First-principles data

formula & symmetry & system & method & DOS within ~0.4 eV of E$_{F}$ [states/eV per atom] \\
\hline
BaPtAs & P2$_{1}$3, No. 198 & V$_{\mathrm{Pt}}^{0}$ defect, 24-atom host supercell & GGA-PBE & 0.441 \\